| crystal | space group | system | functional | electronic DOS in a window of about ±0.2 eV centered on the Fermi energy [states/eV per atom] |
|---|---|---|---|---|
| RuIrO4 | I41md | (110) surface, 8.9 Å film | DFT-LDA | 0.765 |